Computed values

According to HSE, monoclinic C₈H₁₂O₂S [No. 4] has a theoretical least direct gap of 5.65 eV and a theoretical band gap with spin-orbit coupling of 5.65 eV.